Within DFT (PBE), the (1 0 0) orthorhombic ordered Hf0.5Zr0.5N surface in Pmmn, #59 (4.7 Å thick layer) (remark: doubtful: it includes the strain energy of another functional's geometry) is found to have a surface formation energy of 2.54 J/m².
the (0 0 1) B1 MgS surface (15.7 Å thick layer) was studied in MACE-MPA-0+D3(BJ) (machine-learned potential), where its surface formation energy equals 0.71 J/m².
the (0 1 0) CaC2-II surface in C2/c, #15 (8.2 Å thick layer) was studied in r2SCAN meta-GGA, where its surface formation energy equals 0.96 J/m².
the (0 0 1) monoclinic LiScTe4 surface in P21/c, #14 (10.4 Å thick layer) was studied in DFT (PBEsol), where its surface formation energy equals 0.35 J/m².
the (1 1 0) rock-salt ZrN surface (9.7 Å thick layer) was studied in DFT-LDA (remark: doubtful: it includes the strain energy of another functional's geometry), where its surface formation energy equals 3.04 J/m².
the (1 0 0) tetragonal Sr4Bi2O surface in I4/mmm, #139 (7.6 Å thick layer) was studied in DFT (PBEsol) (remark: doubtful: it includes the strain energy of another functional's geometry), where its surface formation energy equals 0.91 J/m².
Within PET-OMAD-S (machine-learned potential), the (10-10) trigonal In5GaN6 surface in P31m, #157 (15.6 Å thick layer) is found to have a surface formation energy of 1.45 J/m².
Within DFT (PBE), the (0 1 0) monoclinic Ge2Sb2Se5 surface in Cm, #8 (11.2 Å thick layer) (remark: doubtful: it includes the strain energy of another functional's geometry) is found to have a surface formation energy of 0.17 J/m².
The (010) surface of Mg2CdO3 in Immm (6.7 Å film) was studied in LDA (VWN) (remark: doubtful: it includes the strain energy of another functional's geometry), where its surface formation energy equals 0.94 J/m².
the (1 1 0) B2 NiAl surface (6.1 Å thick layer) was studied in PET-OMat-S (machine-learned potential), where its surface formation energy equals 1.54 J/m².
The (010) surface of MgZn3S3Se in Cm (5.8 Å film) was studied in DFT (PBEsol), where its surface formation energy equals 0.48 J/m².
the (1 0 0) orthorhombic NiGe surface (5.4 Å thick layer) was studied in DFT (PBE), where its surface formation energy equals 1.56 J/m².
the (0 1 0) orthorhombic ordered Mg0.5Cd0.25Zn0.25O surface in Amm2, #38 (8.0 Å thick layer) was studied in r2SCAN meta-GGA, where its surface formation energy equals 3.03 J/m².
the (0001) rhombohedral W4Re surface in R-3m, #166 (4.5 Å thick layer) was studied in MACE-MPA-0 (machine-learned potential), where its surface formation energy equals 3.64 J/m².
the (1 1 0) orthorhombic TiSnS4 surface in Imma, #74 (7.6 Å thick layer) was studied in SevenNet-0 (machine-learned potential), where its surface formation energy equals 0.26 J/m².
the (0 0 1) monoclinic ordered RuGe0.5Si0.5 surface in P21, #4 (14.3 Å thick layer) was studied in DFT (PBEsol), where its surface formation energy equals 2.47 J/m².
The (001) surface of HfTiO4 in P2/c (10.1 Å film) was studied in SevenNet-0 (machine-learned potential), where its surface formation energy equals 1.06 J/m².
The (100) surface of HfPtGe2 in Pmn21 (5.7 Å film) was studied in r2SCAN+rVV10+SOC (remark: doubtful: it includes the strain energy of another functional's geometry), where its surface formation energy equals 1.70 J/m².
Within r2SCAN meta-GGA, the (11-20) rhombohedral ordered In0.4Ga0.6As0.8Sb0.2 surface in R3m, #160 (6.3 Å thick layer) is found to have a surface formation energy of 0.60 J/m².
Within DFT (PBE), the (0 1 0) orthorhombic ordered W0.75Mo0.25Si2 surface in Immm, #71 (7.9 Å thick layer) is found to have a surface formation energy of 2.39 J/m².
Within MACE-MPA-0 (machine-learned potential), the (1 1 0) tetragonal ordered Ta0.5Nb0.5Ru surface in P4/mmm, #123 (8.7 Å thick layer) is found to have a surface formation energy of 2.16 J/m².
The (11-20) surface of WC-type MoN in P-6m2 (5.7 Å film) was studied in SevenNet-l3i5 (machine-learned potential), where its surface formation energy equals 1.76 J/m².
Within RPBE, the (010) surface of Sc2AlN3 in C2/c (13.9 Å film) (remark: doubtful: it includes the strain energy of another functional's geometry) is found to have a surface formation energy of 2.41 J/m².
The (010) surface of AlBN2 in Pmc21 (20.1 Å film) was studied in vdW-DF (remark: doubtful: it includes the strain energy of another functional's geometry), where its surface formation energy equals 2.96 J/m².
The (110) surface of ZnO in F-43m (9.7 Å film) was studied in MACE-MPA-0 (machine-learned potential), where its surface formation energy equals 0.94 J/m².
the (10-10) rhombohedral NiFe surface in R-3m, #166 (3.6 Å thick layer) was studied in EAM (force field), where its surface formation energy equals 1.84 J/m².
the (1 0 0) tetragonal Sr2Bi surface in I4/mmm, #139 (5.0 Å thick layer) was studied in PET-OMat-S (machine-learned potential), where its surface formation energy equals 0.29 J/m².
Within DFT (PBEsol), the (11-20) rhombohedral ZrTiC surface in R3m, #160 (4.8 Å thick layer) is found to have a surface formation energy of 2.77 J/m².
the (10-10) wurtzite InSb surface (4.0 Å thick layer) was studied in DFT (PBEsol), where its surface formation energy equals 0.36 J/m².
Within PET-OMat-S (machine-learned potential), the (1 1 0) D03 Mn3Si surface (6.0 Å thick layer) is found to have a surface formation energy of 2.29 J/m².
Within DFT (PBEsol), the (10-10) surface of NbSiC2 in P63mc (5.5 Å film) is found to have a surface formation energy of 1.78 J/m².
the (1 1 0) cubic Ti surface in Fm-3m, #225 (8.6 Å thick layer) was studied in PW91 (remark: doubtful: it includes the strain energy of another functional's geometry), where its surface formation energy equals 1.82 J/m². Measurements on Ti (phase not stated) find a mean surface energy of 1.7 J/m² (high temperature, printed temperature unit doubtful).